Calculated properties

Compound, Space group, Case, Functional, Remark, Result
α-SrSiO3, C2/c, "Y substituting for Sr (site 1 of 2), 1 in 6", HSE06, doubtful: it includes the strain energy of another functional's geometry, energy of substitution 2.00 eV
Y₂CF₂(112̄0), P3̄m1, 10.9 Å thick, HSE03+SOC, -, "calculated direct gap E_g,dir 1.712 eV"